melt-quenched amorphous silicon-carbon-nitrogen-hydrogen (47 at.% Si, 28 at.% C, 13 at.% N and 12 at.% H, density 2.690 g/cm³) was studied in r2SCAN with HSE06's shift (remark: a learned potential made the glass; this method failed a lab check: refractive index), where its refractive index at 633 nm equals 2.688.
Within r2SCAN with HSE06's shift, melt-quenched amorphous In₀.₄₄Zn₀.₂₂Mg₀.₁₉Sn₀.₁₅O₁.₃₇ (remark: a learned potential made the glass) is found to have a refractive index at 633 nm of 2.055.
Within r2SCAN with HSE06's shift, melt-quenched amorphous Si–N (63 at.% Si and 37 at.% N, density 2.482 g/cm³) (remark: a learned potential made the glass; this method failed a lab check: refractive index) is found to have a refractive index at 633 nm of 2.978.
Within r2SCAN with HSE06's shift, melt-quenched amorphous In₀.₅₅Sn₀.₂₇Ga₀.₁Zn₀.₀₈O₁.₅₉ (remark: a learned potential made the glass) is found to have a refractive index at 633 nm of 2.084.
amorphous Zn51In33Hf8Sn8 oxide was studied in r2SCAN with HSE06's shift (remark: a learned potential made the glass), where its refractive index at 633 nm equals 2.094.
amorphous In69Zn24Hf7 oxide was studied in r2SCAN with HSE06's shift (remark: a learned potential made the glass), where its refractive index at 633 nm equals 2.132.
Within r2SCAN with HSE06's shift, melt-quenched amorphous Hf₀.₃Sn₀.₂₆Zn₀.₂₆In₀.₁₈O₁.₆₅ (remark: a learned potential made the glass) is found to have a refractive index at 633 nm of 2.045.
melt-quenched amorphous In₀.₈₉Sn₀.₁₁Ox was studied in r2SCAN with HSE06's shift (remark: a learned potential made the glass), where its refractive index at 633 nm equals 2.144.
amorphous In90Zn10 oxide was studied in r2SCAN with HSE06's shift (remark: a learned potential made the glass), where its refractive index at 633 nm equals 2.132.
melt-quenched amorphous Mg₀.₃Zn₀.₃Sn₀.₂₃In₀.₁₇O₁.₃₂ was studied in r2SCAN with HSE06's shift (remark: a learned potential made the glass), where its refractive index at 633 nm equals 1.989.
melt-quenched amorphous In₀.₆₃Al₀.₃₇O₁.₅ was studied in r2SCAN with HSE06's shift (remark: a learned potential made the glass), where its refractive index at 633 nm equals 1.955.
melt-quenched amorphous In₀.₃₁Ga₀.₂₉Zn₀.₂₉Sn₀.₁₁O₁.₄₁ was studied in r2SCAN with HSE06's shift (remark: a learned potential made the glass), where its refractive index at 633 nm equals 2.027.
melt-quenched amorphous Zn₀.₄₇In₀.₂₈Sn₀.₂₅Ox was studied in r2SCAN with HSE06's shift (remark: a learned potential made the glass), where its refractive index at 633 nm equals 2.108.
Within r2SCAN with HSE06's shift, melt-quenched amorphous In₀.₅₇Sn₀.₂₁Zn₀.₁₃Hf₀.₀₉O₁.₅₉ (remark: a learned potential made the glass) is found to have a refractive index at 633 nm of 2.089.
melt-quenched amorphous Ga₀.₅₁Si₀.₃Zn₀.₁₉O₁.₅₅ was studied in r2SCAN with HSE06's shift (remark: a learned potential made the glass), where its refractive index at 633 nm equals 1.753.
Within r2SCAN with HSE06's shift, melt-quenched amorphous silicon-carbon-hydrogen (44 at.% Si, 31 at.% C and 25 at.% H, density 2.415 g/cm³) (remark: a learned potential made the glass; this method failed a lab check: refractive index) is found to have a refractive index at 633 nm of 2.697.
Within r2SCAN with HSE06's shift, melt-quenched amorphous Zn₀.₆₅Sn₀.₂₄Al₀.₁₁O₁.₂₉ (remark: a learned potential made the glass) is found to have a refractive index at 633 nm of 2.003.
Within r2SCAN with HSE06's shift, melt-quenched amorphous Zn₀.₆₅Sn₀.₁₅Al₀.₁₃Ga₀.₀₇O₁.₂₅ (remark: a learned potential made the glass) is found to have a refractive index at 633 nm of 1.971.
melt-quenched amorphous In₀.₈₄Sn₀.₁₆Ox was studied in r2SCAN with HSE06's shift (remark: a learned potential made the glass), where its refractive index at 633 nm equals 2.161.
Within r2SCAN with HSE06's shift, melt-quenched amorphous Sn₀.₄₈Zn₀.₂₆Al₀.₂Ga₀.₀₆O₁.₆₁ (remark: a learned potential made the glass) is found to have a refractive index at 633 nm of 1.967.
amorphous In47Zn31Si16Sn6 oxide was studied in r2SCAN with HSE06's shift (remark: a learned potential made the glass), where its refractive index at 633 nm equals 1.984.
melt-quenched amorphous Sn₀.₇₈In₀.₂₂Ox was studied in r2SCAN with HSE06's shift (remark: a learned potential made the glass), where its refractive index at 633 nm equals 2.077.
amorphous Zn58Ga42 oxide was studied in r2SCAN with HSE06's shift (remark: a learned potential made the glass), where its refractive index at 633 nm equals 1.960.
Within r2SCAN with HSE06's shift, melt-quenched amorphous Zn₀.₅₆In₀.₂₈Si₀.₁₆O₁.₃ (remark: a learned potential made the glass) is found to have a refractive index at 633 nm of 1.948.
melt-quenched amorphous silicon-carbon-hydrogen (72 at.% Si, 8 at.% C and 20 at.% H, density 2.200 g/cm³) was studied in r2SCAN with HSE06's shift (remark: a learned potential made the glass; this method failed a lab check: refractive index), where its refractive index at 633 nm equals 3.959.
Within r2SCAN with HSE06's shift, melt-quenched amorphous silicon-nitrogen-hydrogen (40 at.% Si, 11 at.% N and 49 at.% H, density 1.801 g/cm³) (remark: a learned potential made the glass; this method failed a lab check: refractive index) is found to have a refractive index at 633 nm of 2.507.
melt-quenched amorphous Al₀.₅₁Si₀.₂Y₀.₁₅La₀.₁₄O₁.₆ was studied in r2SCAN with HSE06's shift (remark: a learned potential made the glass), where its refractive index at 633 nm equals 1.745.
Within r2SCAN with HSE06's shift, melt-quenched amorphous Si₀.₇₈P₀.₁₂La₀.₁O₂.₀₁ (remark: a learned potential made the glass) is found to have a refractive index at 633 nm of 1.535.
Within r2SCAN with HSE06's shift, amorphous Zn58Sn30Ga12 oxide (remark: a learned potential made the glass) is found to have a refractive index at 633 nm of 2.049.
Within r2SCAN with HSE06's shift, melt-quenched amorphous Ga₀.₃Zn₀.₂₉In₀.₂₄Si₀.₁₇O₁.₄₄ (remark: a learned potential made the glass) is found to have a refractive index at 633 nm of 1.877.
melt-quenched amorphous B–N (70 at.% B and 30 at.% N, density 3.190 g/cm³) was studied in r2SCAN with HSE06's shift (remark: a learned potential made the glass; this method failed a lab check: refractive index), where its refractive index at 633 nm equals 3.084.
melt-quenched amorphous Si₀.₇₅La₀.₁₁Mg₀.₀₈K₀.₀₆O₁.₇₇ was studied in r2SCAN with HSE06's shift (remark: a learned potential made the glass), where its refractive index at 633 nm equals 1.576.